Computed values

| formula | symmetry | system | functional | remark | result |
|---|---|---|---|---|---|
| NaC | Immm | Ba substituting for Na, 1 in 16 | AM05 | doubtful: the moment doesn't fit the electron count, so bands are partly filled on this k-mesh | net μ_spin per cell 0.524 μ_B; maximum local spin moment 0.023 μ_B |
| CsB3H3 | Fm-3m | Si substituting for B, 1 in 24 | DFT (PBEsol) | doubtful | net μ_spin per cell 0.251 μ_B; maximum local spin moment 0.022 μ_B |
| Fe13Ge3 | No. 221 | bismuth replacing germanium, 1/6 substitution | DFT (PBEsol) | doubtful | net μ_spin per cell 50.91 μ_B |
| TaVO5 | No. 62 | rhenium replacing tantalum, 1/4 substitution | r²SCAN+rVV10 | - | net μ_spin per cell 2 μ_B |
| AgAlO2 | P63/mmc | Fe substituting for Al, 1 in 8 | r²SCAN+rVV10 | - | net μ_spin per cell 5 μ_B; maximum local spin moment 4.033 μ_B |
| In7NP3As3 | No. 44 | neutral indium monovacancy (site 6 of 7), simulation box of 28 atoms | r2SCAN meta-GGA | doubtful: the cell isn't fully relaxed | net μ_spin per cell 2.252 μ_B; maximum local spin moment 0.799 μ_B |
| M'-YTaO4 | No. 13 | manganese replacing tantalum, 1/4 substitution | r²SCAN+rVV10 | - | net μ_spin per cell 2 μ_B; maximum local spin moment 1.788 μ_B |
| tetragonal AgGaS2 | - | zirconium replacing gallium, 25% Zr substitution | r2SCAN meta-GGA | - | net μ_spin per cell 0.969 μ_B; maximum local spin moment 0.462 μ_B |
| ZnAl2O4 spinel | - | silver replacing aluminum, 1/8 substitution | r²SCAN+rVV10 | - | net μ_spin per cell 2 μ_B; maximum local spin moment 0.789 μ_B |
| TeP2O6F2 | No. 147 | neutral fluorine monovacancy, simulation box of 33 atoms | DFT-LDA | - | net μ_spin per cell 1 μ_B; maximum local spin moment 0.220 μ_B |
| Ca2VN3 | No. 36 | molybdenum replacing vanadium, 1/6 substitution | r2SCAN meta-GGA | - | net μ_spin per cell 1 μ_B; maximum local spin moment 0.289 μ_B |
| ordered Sn0.4375Ge0.4375Si0.125 | No. 156 | neutral germanium monovacancy (site 3 of 7), simulation box of 48 atoms | r²SCAN+D3(BJ)-ATM | doubtful: the moment doesn't fit the electron count, so bands are partly filled on this k-mesh | net μ_spin per cell 0.888 μ_B; maximum local spin moment 0.121 μ_B |
| alpha-La2W2O9 | - | germanium replacing tungsten (5-fold site), 1/4 substitution | DFT (PBEsol) | doubtful: the cell isn't fully relaxed | net μ_spin per cell 2 μ_B; maximum local spin moment 0.479 μ_B |
| MgGeO3 ilmenite | - | cobalt replacing magnesium, 1/8 substitution | r2SCAN meta-GGA | - | net μ_spin per cell 3 μ_B; maximum local spin moment 2.608 μ_B |
| LiTi3O6 | R3 | neutral Ti vacancy (site 1 of 3), 40-atom cell | mBEEF | - | net μ_spin per cell 0.000 μ_B; maximum local spin moment 0.002 μ_B |
| Cd4Hg2Se3Te3 | No. 156 | gold replacing mercury (next to 1 Se and 3 Te), 1/6 substitution | OFR2 | doubtful: the moment doesn't fit the electron count, so bands are partly filled on this k-mesh | net μ_spin per cell 0.556 μ_B; maximum local spin moment 0.075 μ_B |
| Ga6AlP3As4 | Cm | Ti substituting for Ga (site 3 of 6), 1 in 18 | HSE06 hybrid DFT | - | net μ_spin per cell 1 μ_B; maximum local spin moment 0.861 μ_B |
| K2AlH5 | No. 123 | tin replacing aluminum, 1/4 substitution | r²SCAN+rVV10 | doubtful: the moment doesn't fit the electron count, so bands are partly filled on this k-mesh | net μ_spin per cell 0.556 μ_B; maximum local spin moment 0.055 μ_B |
| Cu2ZnSiSe4 | Pmn21 | Sb substituting for Si, 1 in 4 | HLE16 | - | net μ_spin per cell 1 μ_B; maximum local spin moment 0.161 μ_B |
| BeTe | No. 216 | iron replacing beryllium, 1/16 substitution | EV93 | - | net μ_spin per cell 3.989 μ_B; maximum local spin moment 3.225 μ_B |
| Sn3Ge2SiN8 | No. 160 | neutral nitrogen monovacancy (site 3 of 4), simulation box of 56 atoms | DFT (PBEsol) | doubtful: the moment doesn't fit the electron count, so bands are partly filled on this k-mesh | net μ_spin per cell 0.731 μ_B; maximum local spin moment 0.084 μ_B |
| Ba3NiSb2O9 | No. 164 | neutral nickel antisite on the antimony site, simulation box of 30 atoms | TASK | doubtful: the moment doesn't fit the electron count, so bands are partly filled on this k-mesh | net μ_spin per cell 6.209 μ_B; maximum local spin moment 1.840 μ_B |
| chalcopyrite CdSnP2 | I-42d | Ca substituting for Sn, 1 in 10 | DFT (PBEsol) | doubtful: the moment doesn't fit the electron count, so bands are partly filled on this k-mesh | net μ_spin per cell 1.061 μ_B; maximum local spin moment 0.075 μ_B |
| Cd9SnSe8 | R3m | far pair | DFT (PBEsol) | doubtful: the moment doesn't fit the electron count, so bands are partly filled on this k-mesh | net μ_spin per cell 0.987 μ_B; maximum local spin moment 0.115 μ_B |
| In2Ga3Al2Sb7 | No. 44 | neutral aluminum antisite on the antimony site (site 5 of 7), simulation box of 28 atoms | r2SCAN meta-GGA | doubtful | net μ_spin per cell 0.296 μ_B; maximum local spin moment 0.048 μ_B |
| chalcopyrite ZnSiN2 | - | copper replacing zinc, 1/10 substitution | DFT (PBEsol) | - | net μ_spin per cell 1 μ_B; maximum local spin moment 0.458 μ_B |
| Mo2V2S5Se3 | No. 1 | indium replacing molybdenum (next to 3 S and 3 Se), 1/4 substitution | r²SCAN+D3(BJ)-ATM | doubtful | net μ_spin per cell 2.26 μ_B |
| CsCaMnCl6 | No. 5 | selenium replacing chlorine (site 1 of 3), 1/18 substitution | DFT (PBEsol) | - | net μ_spin per cell 11 μ_B; maximum local spin moment 3.649 μ_B |
| GaAl5N6 | No. 156 | carbon replacing nitrogen (site 5 of 6), 16.7% C substitution | DFT-LDA | doubtful | net μ_spin per cell 0.202 μ_B; maximum local spin moment 0.137 μ_B |
| delafossite CuInO2 | No. 166 | palladium replacing copper, 1/7 substitution | BEEF-vdW | - | net μ_spin per cell 0.977 μ_B; maximum local spin moment 0.510 μ_B |
| β-TeO3 | - | boron replacing tellurium, 1/8 substitution | PBEsol+SOC | - | net μ_spin per cell 1 μ_B; maximum local spin moment 0.378 μ_B; maximum magnitude of the site-projected orbital moment 0.000 μ_B |
| In6P5As | Pmm2 | Ru substituting for In (site 4 of 4), 1 in 12 | MS-PBEl | doubtful: the moment doesn't fit the electron count, so bands are partly filled on this k-mesh | net μ_spin per cell 0.889 μ_B; maximum local spin moment 0.443 μ_B |